Computed values

With rev-vdW-DF2//r2SCAN+rVV10, we obtain for the etch step (*Si)2CF2 + HF(g) → (*Si)CHF2 + *SiF (HF breaking the C-Si back bond; once the site has reacted with 1 F2; C in place of the reacting Si atom) on F/Si(100)-(2×1) with F-Si-Si-F dimers (simulation box with 1.18 nm² in-plane area) (remark: not checked against measurements) a ΔE_ads prior to reaction (< 0 when bound) of -0.26 eV and an E(product) − E(separated reactants) of -1.03 eV.
With rev-vdW-DF2//r2SCAN+rVV10, we obtain for the etch step (*O)2Si(OH)2 + HCl(g) → (*O)2SiCl(OH) + H2O(g) (HCl replacing OH) on α-quartz SiO2(0001) with 9.7 geminal silanols per nm² (1.44 nm² cell) (remark: not checked against measurements) a ΔE_ads before reaction (negative if bound) of -0.29 eV, an energy of the separated products relative to the separated reactants of 0.48 eV, a reaction energy with products still adsorbed, relative to the separated reactants of -0.04 eV and a desorption energy of the volatile product of 0.52 eV.